Calculated properties

## Ti4C2GeSn (P-6m2), Mg substituting for Sn, 1 in 4
PBEsol results
average DOS within approximately ±0.4 eV of the Fermi level: 0.413 states/eV per atom

## Cd5PbSe6 (R3), antimony incorporated on the selenium sublattice (site 2 of 4), 1 in 24
MS-B86bl results
remark: doubtful: it includes the strain energy of another functional's geometry
substitutional energy: 1.82 eV

## GeSi5N8 (I-4), neutral N interstitial, 28-atom cell
PBEsol+D3 results
remark: doubtful
calculated largest spacing between adjacent energy levels near the Fermi level: 1.530 eV

## Al3Cu2Ru(1 0 1) (P4/mmm), 14.2 Å film
HSE06 results
WF: 4.46 eV

## HfNb2C3 (P-3m1), (10-10) surface, 11.0 Å film
LDA results
remark: doubtful: it includes the strain energy of another functional's geometry
E_surf: 3.94 J/m2

## CoI3 (R-3), sheet, 1 layer
r²SCAN+rVV10 results
cleavage energy: 0.24 J/m2

## Pt2In3 (P-3m1), Be substituting for In (11-fold site), 1 in 18
r2SCAN results
average DOS within approximately ±0.4 eV of the Fermi level: 0.238 states/eV per atom

## Ca3MgO4 (Pmmm)
HSEsol results
calculated largest spacing between adjacent energy levels near the Fermi level: 5.530 eV
calculated E_LUMO − E_HOMO: 5.530 eV